Calculations on the reaction cyclo[C(CH3)(O)CHCCCH]* → CH3C(O)CHCCCH* on Rh(100) with r²SCAN+rVV10//rev-vdW-DF2 (remark: not checked against measurements) yield a reaction energy (each species adsorbed separately) of -0.78 eV. With r2SCAN meta-GGA, we obtain for Ca on Ga's site next to interstitial Li in beta-Ga2O3 (space group C2/m) (charge 0, on the Ga site with 6 O at 1.94 to 2.07 Å, atom: O with 1 Li at 1.79 Å, 2 Ga at 1.83 to 1.95 Å and 1 Ca at 2.23 Å, 1.8 Å from the defect) a Bader charge of O (ground state) of -1.36 e and a change in the Bader charge of O (from the perfect crystal) of -0.06 e. With RPBE//rev-vdW-DF2, we obtain for Cu(dmap)2 adsorbed on Al-terminated θ-CuAl2(001) (dmap: 1-dimethylamino-2-propoxide) (remark: the same calculation in rev-vdW-DF2 missed its lab check on binding energies; a bond is so stretched that an adsorbate may be little more than its pieces) a harmonic free energy of adsorption at 10 Pa (300 °C) of -0.74 eV and a harmonic free energy of adsorption at 10 Pa (400 °C) of -0.43 eV. Calculations on a Cl atom (in C2H6ClO3Si; bonded to Si) of the adsorbed product of the step O-SiMe2Cl* + O3 → O-SiMeCl(OOOMe)* (earlier: SiMe2Cl2 binds at O-H and loses Cl as HCl) on α-cristobalite SiO<sub>2</sub>(101) with 4.9 Q³ silanols/nm² (areal coverage of 0.61 per square nanometer) with PBEsol ΔSCF on r²SCAN+rVV10 geometries (remark: not checked against measurements; the product may have lower forms) yield a core-level Cl 2p3/2 binding-energy shift (relative to Cl bonded to Si in gaseous SiMe2Cl2) of -0.29 eV. With r2SCAN meta-GGA, we obtain for Ga dissolved in Al (space group Fm-3m) (remark: this method missed its lab check on differences between solutes) an equilibrium activation energy of diffusion by vacancies, from its most stable site of 1.42 eV. With HISS, we obtain for a single oxygen vacancy with an added NH unit near the amorphous SiO<sub>2</sub>/amorphous InGaZnO<sub>4</sub> heterointerface (2.2 Å into the a-InGaZnO<sub>4</sub> from interface 1) (remark: one site in one model; the passivant doesn't stay bonded at the defect; a nearby site is lower; a lower state of another sort isn't counted; includes a wider rearrangement of the stack; an unsure charge correction; the same calculation in HSE06 missed its lab check) a transition level above valence band of amorphous InGaZnO4 (+6/+5) of 1.74 eV. With rev-vdW-DF2, we obtain for CH<sub>3</sub>* on I-precovered Mo(110), 6.2 I nm⁻² (1.12 nm² surface supercell) a net Bader charge on the adsorbate of -0.50 e, a work function change on adsorption of -0.05 eV and a highest harmonic wavenumber of the adsorbate of 2862 cm-1. With HSE06 on r²SCAN geometries, we obtain for Fe on Ga's site at the Ga core of the 90° Shockley partial in GaSb (space group F-43m) (Burgers vector 1/6⟨112⟩, line along ⟨110⟩, glide plane (111), core structure: glide set, with the double-period reconstruction, one defect per 17.3 Å of line) (remark: the same calculation in r2SCAN missed its lab check in Si; one charge is missing in this method; includes the potential of a charged line, which depends on the cell; an electronic state is unsure) a binding energy to the dislocation (positive if they attract, Fermi level 0.1 eV above the valence band) of 0.30 eV and a binding energy to the dislocation (positive if they attract, Fermi level 0.68 eV above the valence band) of 0.10 eV. Calculations on an ordered monolayer of the alcohol C8H18O (R-OH → RO* + ½ H2, R = octyl) on adsorbate-free Ta(110) surface (4.35 molecules per square nanometre, with 1 in the computational cell) with BEEF-vdW on rev-vdW-DF2 geometries (remark: not checked against measurements) yield a reaction energy per molecule (from the uncoated surface and the gas, negative if favourable) of -2.45 eV and a work function of the uncoated surface of 5.01 eV. With LC-ωPBE-D3(BJ)/SMD//B3LYP-D4, we obtain for the cleavage of the Si–O bond in Si(OH)<sub>2</sub>F-OH by aqueous H<sub>2</sub>F<sub>3</sub>⁻ (3 additional explicit water molecules, 1 M etchant, associative mechanism) (remark: this method missed its lab check) a Gibbs energy of the product complex relative to the separated reactants (25 °C) of -10.7 kJ/mol. With optB88-vdW//rev-vdW-DF2, we obtain for the reaction Al(N(CH3)2)2(Me-amd)* → Al(N(CH3)2)2* + Me-amd* on Al/Cu-terminated η2-CuAl(001) (axes b < c < a) (Me-amd: N,N'-dimethylacetamidinate) (remark: the same calculation in rev-vdW-DF2 missed its lab check; the barrier may be too low, as DFT didn't follow the whole path) an activation barrier from the adsorbed reactant of 0.85 eV and an energy of the transition state relative to the gas-phase reactant of -2.34 eV. Calculations on the dissociation CH<sub>3</sub>* → CH<sub>2</sub>* + H* on the mixed Ni/Si-terminated NiSi(111) surface precovered with 5.2 CH<sub>3</sub> per nm² (1.16 nm² surface supercell) with harmonic transition-state theory on rev-vdW-DF2 (remark: this method missed its lab check on clean surfaces' barriers) yield a log10 of the forward rate constant in s⁻¹ (200 °C) of 5.5, a log10 of the forward rate constant in s⁻¹ (300 °C) of 6.8 and a log10 of the forward rate constant in s⁻¹ (400 °C) of 7.7. Calculations on Sr<sub>4</sub>Ti<sub>3</sub>O<sub>10</sub> in the Ruddlesden-Popper structure with potassium on strontium sites and tantalum on titanium sites (2 K and 2 Ta in 2 formula units) (lowest-energy configuration found, zero stress, SG C2, ideal RP-cell axes a ≤ b) with DFT-LDA (remark: the same calculation in r2SCAN+rVV10 missed its lab check; the Ruddlesden-Popper cell can't hold tilts that may lower it; the cell is polar, so this may be a frozen ferroelectric's response) yield a soft-mode frequency along a of 105 cm-1, a soft-mode frequency along b of 112 cm-1, a soft-mode frequency along c of 134 cm-1, a soft-mode share of the ionic permittivity along a of 0.23, a soft-mode share of the ionic permittivity along b of 0.32 and a soft-mode share of the ionic permittivity along c of 0.12. Calculations on Ti-doped polar orthorhombic Hf<sub>0.75</sub>Zr<sub>0.25</sub>O<sub>2</sub> (Pca2₁) with Ti on 3.12% of cation sites (σ = 0, one Hf<sub>23</sub>Zr<sub>8</sub>TiO<sub>64</sub> SQS supercell, coherent polarization reversal with polar/spacer layer exchange) with r2SCAN meta-GGA (remark: not checked against measurements; another path to the same state is lower) yield a switching barrier of 56.2 meV per formula unit. Calculations on a Zn atom (with a share of the trapped electrons; neighbours O at 1.93 and 1.97 Å; nearest metal Zn at 2.47 Å; 1.83 Å from the defect) at an O vacancy (charge 0; the missing O was bonded to 5 Zn; nearest metals Zn at 1.7 Å, Zn at 1.8 Å, Zn at 2.0 Å, Zn at 2.1 Å and Zn at 2.5 Å) in a-InZnO (In:Zn = 1:2) with r2SCAN meta-GGA (remark: a learned potential made the glass; it may ionize in a larger cell) yield a gain of s electrons in the atom's sphere (relative to the same atom without the defect) of 0.09. With HSE06 hybrid DFT, we obtain for S<sub>Ge</sub>-B<sub>Ge</sub> in Ge-I (at the measured lattice, charge +1, C3v symmetry, local vibrational mode: the highest of 2, 2-fold degenerate) a harmonic wavenumber (64-site cell, one k-point) of 632 cm-1. Calculations on Ge-O bond breaking by acid hydrolysis (H<sub>3</sub>O⁺, aqueous) in the Ge(OH)<sub>3</sub>-OGe(OH)<sub>3</sub> cluster model of GeO<sub>2</sub> (no added explicit water, 1 mol L⁻¹ etchant, associative reaction path) with PBE0-D3(BJ)/SMD//B3LYP-D4 (remark: this method missed its lab check; with so few waters the separated reactants lie too high, so the etchant seems too reactive) yield a Gibbs energy of the reactant complex relative to the separated reactants (25 °C) of -30.1 kJ/mol, a Gibbs energy of the first transition state relative to the separated reactants (Ge-O forms and H transfer, 25 °C) of 36.2 kJ/mol, a Gibbs energy of the intermediate relative to the separated reactants (adduct, 25 °C) of -0.6 kJ/mol, a Gibbs energy of the second transition state relative to the separated reactants (Ge-O breaks, 25 °C) of 29.9 kJ/mol and a Gibbs energy of the product complex relative to the separated reactants (25 °C) of 1.3 kJ/mol. With HISS, we obtain for the point defect N<sub>i</sub> in bixbyite In<sub>2</sub>O<sub>3</sub> (space group Ia-3) (spin-polarized, total moment 2 μB at charge state +1 and 1 μB at charge state 0) a mass-weighted displacement ΔQ between the charge states (+1/0) of 2.68 amu^½ Å and a largest displacement of an atom between the charge states (+1/0) of 0.14 Å. Calculations on the ligand redistribution Hf(C<sub>2</sub>H<sub>5</sub>)F<sub>3</sub>(g) + Zn(C<sub>2</sub>H<sub>5</sub>)<sub>2</sub>(g) → Hf(C<sub>2</sub>H<sub>5</sub>)<sub>2</sub>F<sub>2</sub>(g) + Zn(C<sub>2</sub>H<sub>5</sub>)F(g) with collision-limit rate theory on PW6B95-D3(BJ)//ωB97X-D3(BJ) (remark: not checked against measurements; no saddle was found, and the real rate may be far lower) yield a log10 of an upper bound on the rate constant in cm³ molecule⁻¹ s⁻¹ (100 °C, high-pressure limit) of -24.9, a log10 of an upper bound on the rate constant in cm³ molecule⁻¹ s⁻¹ (200 °C, high-pressure limit) of -21.7, a log10 of an upper bound on the rate constant in cm³ molecule⁻¹ s⁻¹ (300 °C, high-pressure limit) of -19.5 and a log10 of an upper bound on the rate constant in cm³ molecule⁻¹ s⁻¹ (400 °C, high-pressure limit) of -18.0. Calculations on tetragonal (P42/nmc) HfO2 with La on 6.25% of the cation sites and Nb on 6.25% of the cation sites (clamped to the polar phase's (001) plane at 0% biaxial strain, in its own lowest orientation, one quasi-random Hf28La2Nb2O64 cell) with r²SCAN+rVV10 (remark: the tetragonal cell is distorted, and is tetragonal only on average) yield an effective coordination number of Hf of 6.4, an effective coordination number of Nb of 4.5 and a mean bond length of Nb of 1.929 Å. Calculations on Zr-O acid hydrolysis TS with H<sub>3</sub>O⁺ in water, Zr(OH)<sub>3</sub>-OZr(OH)<sub>3</sub> cluster model of ZrO<sub>2</sub> (no further explicit waters, etchant at 1 mol/L, hydrolysis; at this point: Zr-O breaks) with ωB97M-V/SMD//B3LYP-D4 yield a Zr-O Wiberg bond order (bond to the leaving group) of 0.04, an intrinsic atomic orbital charge on the central Zr of 1.89 e and an intrinsic atomic orbital charge on the leaving O of -0.82 e. Calculations on a neutral Se atom on Ge's site in hydrogen-covered germanium (111) surface (surface cell area 1.25 nm²) with rev-vdW-DF2//r²SCAN+rVV10 (remark: r2SCAN+rVV10 missed its lab check; includes a rearrangement of the surface) yield a segregation energy from the eighth atomic layer to the second atomic layer (negative if favourable) of -0.54 eV and a segregation energy from the eighth atomic layer to the third atomic layer (negative if favourable) of 0.01 eV. With LAK on r²SCAN geometries, we obtain for an O atom (bonded to 1 In, 1 Ga and 2 Zn; 3.85 Å from the defect) at two interstitial H from a split H2 (charge 0; as one H on metal and a hydroxyl; the metals nearest to either H are Zn at 1.7 Å, Zn at 1.8 Å, Zn at 2.2 Å, In at 2.6 Å and In at 2.8 Å) in amorphous In-Ga-Zn-O (In:Ga:Zn = 2:1:3) (remark: such values missed their lab check; a learned potential made the glass) a quadrupole coupling C_Q of ¹⁷O of -3.02 MHz. With rev-vdW-DF2//r²SCAN+rVV10, we obtain for the reaction O-H* + GeCl4 → O-GeCl3* + HCl (first ligand exchange) on hydroxylated α-Al2O3(0001), with 15.3 bridging OH per nm² (1.37 nm² cell) (remark: not checked against measurements) an adsorption energy before reaction (negative if bound) of -0.45 eV, a reaction energy (from the separated reactants to the separated products) of 0.16 eV and a reaction energy (from the separated reactants to the separated products, at the best site found) of -0.19 eV.